Simulation summary

crystal  space group  system  functional  CBM depth below vacuum [eV]
Mg$_{4}$CdS$_{5}$  I$\bar{4}$m2, no. 119  (100)-oriented surface, 6.0 Å film  HSE03  3.1